Simulation summary

Q: What does r²SCAN give for rhombohedral Ca₃FeGaO₆ [R3̄c, No. 167]?
A: The calculated k-mesh bandgap (can be wider than the actual bandgap, values under 0.1 eV given as 0) is 1.92 eV.

Q: What does PBE+U give for MnCoPt2O6 [Cmmm]?
A: The calculated k-mesh bandgap (can be wider than the actual bandgap, values under 0.1 eV given as 0) is 0.23 eV.

Q: What does GGA-PBE give for Ti3Co2Si3 [P63/mcm]?
A: The calculated k-mesh bandgap (can be wider than the actual bandgap, values under 0.1 eV given as 0) is 0.00 eV.

Task: estimate the PBE+U result for tetragonal CuCoNbO₄ [P4₁22, No. 91].
Answer: calculated k-mesh bandgap (can be wider than the actual bandgap, values under 0.1 eV given as 0) 0.60 eV

Task: estimate the PBE+U result for monoclinic Tb₆Gd₂Ir₅C₁₂ [C2/m, No. 12] (remark: 4f levels left out).
Answer: calculated k-mesh bandgap (can be wider than the actual bandgap, values under 0.1 eV given as 0) 0.00 eV

Task: estimate the PBE+U result for tetragonal NaCuVO₄ [P4₃22, No. 95].
Answer: calculated k-mesh bandgap (can be wider than the actual bandgap, values under 0.1 eV given as 0) 0.00 eV

Q: What does PBE+U give for RbK2GdS3 [P213]?
A: The calculated k-mesh bandgap (can be wider than the actual bandgap, values under 0.1 eV given as 0) is 2.68 eV.

Q: What does GGA-PBE give for LuCr5Al7 [Imm2]?
A: The calculated k-mesh bandgap (can be wider than the actual bandgap, values under 0.1 eV given as 0) is 0.00 eV.

Q: What does r²SCAN give for trigonal Hg₂Zn₂V₂O₉ [P3̄c1, No. 165]?
A: The calculated k-mesh bandgap (can be wider than the actual bandgap, values under 0.1 eV given as 0) is 0.69 eV.

Q: What does GGA-PBE give for orthorhombic HoCr₂Fe₂Si₂ [Pnnm, No. 58] (remark: 4f levels left out)?
A: The calculated k-mesh bandgap (can be wider than the actual bandgap, values under 0.1 eV given as 0) is 0.00 eV.

Q: What does r²SCAN give for hexagonal Ca₄V₂O₉ [P6₃/m, No. 176]?
A: The calculated k-mesh bandgap (can be wider than the actual bandgap, values under 0.1 eV given as 0) is 2.58 eV.

Task: estimate the PBE+U result for triclinic MgCr₂P₄O₁₄ [P1̄, No. 2].
Answer: calculated k-mesh bandgap (can be wider than the actual bandgap, values under 0.1 eV given as 0) 2.49 eV

Task: estimate the r²SCAN result for monoclinic AgCrMo₃O₈ [Cm, No. 8].
Answer: calculated k-mesh bandgap (can be wider than the actual bandgap, values under 0.1 eV given as 0) 0.00 eV

Task: estimate the PBE+U result for orthorhombic NaCu₄CrF₁₂ [Cmmm, No. 65].
Answer: calculated k-mesh bandgap (can be wider than the actual bandgap, values under 0.1 eV given as 0) 0.00 eV

Task: estimate the r²SCAN result for AgMnF3 [R-3].
Answer: calculated k-mesh bandgap (can be wider than the actual bandgap, values under 0.1 eV given as 0) 1.15 eV

Q: What does PBE+U give for rhombohedral Ca₃CoNiO₆ [R3̄c, No. 167]?
A: The calculated k-mesh bandgap (can be wider than the actual bandgap, values under 0.1 eV given as 0) is 1.33 eV.

Q: What does PBE+U give for tetragonal MnCo₃Cr₈O₁₆ [P4̄m2, No. 115]?
A: The calculated k-mesh bandgap (can be wider than the actual bandgap, values under 0.1 eV given as 0) is 2.53 eV.

Task: estimate the PBE+U result for rhombohedral SrMnC₂O₆ [R3̄m, No. 166].
Answer: calculated k-mesh bandgap (can be wider than the actual bandgap, values under 0.1 eV given as 0) 3.88 eV

Task: estimate the r²SCAN result for monoclinic K₄NiV₂O₆ [C2/m, No. 12].
Answer: calculated k-mesh bandgap (can be wider than the actual bandgap, values under 0.1 eV given as 0) 0.21 eV

Task: estimate the PBE+U result for rhombohedral La₄Mn₃O₁₂ [R3̄, No. 148].
Answer: calculated k-mesh bandgap (can be wider than the actual bandgap, values under 0.1 eV given as 0) 0.85 eV

Task: estimate the PBE+U result for V2MoO6 [P21/c].
Answer: calculated k-mesh bandgap (can be wider than the actual bandgap, values under 0.1 eV given as 0) 0.46 eV

Q: What does PBE+U give for monoclinic La₄NiO₇ [C2/m, No. 12]?
A: The calculated k-mesh bandgap (can be wider than the actual bandgap, values under 0.1 eV given as 0) is 2.58 eV.

Task: estimate the GGA-PBE result for orthorhombic Y₂MnIr₂Al₉ [Cmcm, No. 63].
Answer: calculated k-mesh bandgap (can be wider than the actual bandgap, values under 0.1 eV given as 0) 0.00 eV

Task: estimate the GGA-PBE result for orthorhombic ErLa₂Mn₈C₆ [Fmmm, No. 69] (remark: 4f levels left out).
Answer: calculated k-mesh bandgap (can be wider than the actual bandgap, values under 0.1 eV given as 0) 0.00 eV